Simulation summary

We ran DFT (PBEsol) on hcp Mg (space group P63/mmc) (+2% biaxial strain in the (0001) plane) and found that its average electron speed at the Fermi level is 10.18 10⁵ m/s.